DFT results

orthorhombic HgZn2S2Te (#44), indium at the mercury position (In_{Hg}), 1 out of 5
functional: r2SCAN
calculated widest band gap in the vicinity of the Fermi level: 0.410 eV
calculated highest occupied to lowest unoccupied eigenvalue gap: 0.000 eV